Calculated properties

According to HSE06 on r2SCAN geometries, an extra Fe atom in amorphous SiO2 (charge +3, Fermi level at mid-gap, mean over cells' lowest sites) (remark: not checked against measurements; a learned potential made the glass) has a formation energy with μ_Fe set to the energy of an isolated Fe atom of 2.98 eV.
At the HSE06 on r2SCAN geometries level, an added Cu atom in a-Si3N4 (charge state +1, EF at midgap, averaged over the lowest-energy site of each cell) (remark: not checked against measurements; a learned potential made the glass; the guest binds to a flaw of the glass in some cells) shows a formation energy with μ_Cu set to the energy of an isolated Cu atom of -2.29 eV.
At the PBEsol on r2SCAN geometries level, the point defect Mn_i in TiC (space group #225) (remark: not checked against measurements) shows an E_sol(Mn) vs. bulk Mn of 6.32 eV.
According to PBEsol on rescaled r2SCAN geometries, the bound S–vacancy pair, with the vacancy on the Al site, in RuAl (space group #221) (S coordination: 8 Ru + 6 Al, vacancy E_f included, S ref.: H2S with H2 evolved, Al ref.: pure element) (remark: not checked against measurements) has a heat of solution without zero-point correction of 1.16 eV and an energy of solution corrected for zero-point vibrations using r2SCAN frequencies of 1.06 eV.
According to PBEsol on rescaled r2SCAN geometries, the bound H–vacancy pair, with the vacancy on the B site, in ZrB2 (space group #191) (H coordinated by 1 B, vacancy formation energy included, H referenced to gas-phase H2 and removed B to elemental B) (remark: not checked against measurements) has a heat of solution without zero-point correction of 2.73 eV and an energy of solution corrected for zero-point vibrations using r2SCAN frequencies of 2.79 eV.
At the DD-PBE0 on r2SCAN geometries level, Co dissolved interstitially in low-k organosilicate glass (SiCOH) with two CH3 groups for every three Si (charge state +2, EF at midgap, averaged over the lowest-energy site of each cell) (remark: not checked against measurements; the glass is a bond-switching model) shows a formation energy with μ_Co set to the energy of an isolated Co atom of -1.03 eV.
According to RPBE on rescaled r2SCAN geometries, interstitial Cl in Cu (space group Fm-3m) (most stable site, Cl next to 6 Cu, Cl taken from Cl2 gas) (remark: not checked against measurements; the small cell strains the interstitial, raising its energy) has a heat of solution without zero-point correction of 3.95 eV and an energy of solution corrected for zero-point vibrations using r2SCAN frequencies of 3.98 eV.
According to r²SCAN, an interstitial Na atom in low-density a-SiO2 (charge state +1, EF at midgap, averaged over the lowest-energy site of each cell) (remark: not checked against measurements; the glass is a bond-switching model) has an incorporation energy with respect to bulk Na of -1.67 eV and a formation energy with μ_Na set to the energy of an isolated Na atom of -2.75 eV.
At the PBEsol on r2SCAN geometries level, the point defect W_Ta in Ta (space group #229) (remark: not checked against measurements) shows an E_sol(W) vs. bulk W of -0.17 eV.
According to DD-PBE0 on r2SCAN geometries, an extra Al atom in hydrogenated amorphous silicon carbonitride (SiCN:H) with 21% H (charge +1, Fermi level at mid-gap, mean over cells' lowest sites) (remark: not checked against measurements; the glass is a bond-switching model; the guest binds to a flaw of the glass in some cells; the glass settled further in some cells) has a formation energy with μ_Al set to the energy of an isolated Al atom of -5.15 eV.
At the PBEsol on r2SCAN geometries level, an extra Bi atom in hydrogenated amorphous silicon carbonitride (SiCN:H) with 39% H (charge +3, Fermi level at mid-gap, mean over cells' lowest sites) (remark: not checked against measurements; the glass is a bond-switching model; the glass settled further in some cells) shows an incorporation energy with respect to bulk Bi of 6.32 eV and a formation energy with μ_Bi set to the energy of an isolated Bi atom of 3.42 eV.
At the HSE06 on r2SCAN geometries level, an added Cu atom in a-TeO2 (charge state -1, EF at midgap, averaged over the lowest-energy site of each cell) (remark: not checked against measurements; a learned potential made the glass) shows a formation energy with μ_Cu set to the energy of an isolated Cu atom of -2.00 eV.
At the r2SCAN+rVV10 on rescaled r2SCAN geometries level, the bound B–vacancy pair, with the vacancy on the C site, in TaC (space group #225) (B neighboring 6 Ta, incl. C vacancy formation, μ_B from B2H6 with H2 as product, μ_C from pure C) (remark: not checked against measurements) shows a heat of solution without zero-point correction of 0.00 eV and an energy of solution corrected for zero-point vibrations using r2SCAN frequencies of -0.31 eV.
At the r2SCAN+rVV10 level, one triplet O2 molecule in a-SiO2 (normal density, bond-switching model) (lowest-energy site in one cell, centered 2.81 Å from the nearest atom of the pristine glass, shortest O–O contact 2.87 Å) (remark: not checked against measurements; the glass is a bond-switching model; the search can miss sites where the gas takes an electron or reacts; a structure isn't fully relaxed) shows a solution energy E_sol (gas-phase reference, negative = bound) of -0.32 eV and a ZPE correction to E_sol of 0.03 eV.
According to r²SCAN, the point defect Zn_Cu in CuAl2 (space group #140) (rich limits from the elemental reference phases or the onset of spontaneous vacancy formation, neglecting secondary compound phases) (remark: not checked against measurements) has a Zn impurity formation energy in the Cu-rich limit, referenced to bulk Zn of 0.61 eV and a Zn impurity formation energy in the Al-rich limit, referenced to bulk Zn of 0.13 eV.
According to optB86b-vdW on r2SCAN geometries, the point defect Cu_N in VN (space group #187) (rich limits from the elemental reference phases or the onset of spontaneous vacancy formation, neglecting secondary compound phases) (remark: not checked against measurements) has a Cu impurity formation energy in the V-rich limit, referenced to bulk Cu of 5.95 eV and a Cu impurity formation energy in the N-rich limit, referenced to bulk Cu of 8.69 eV.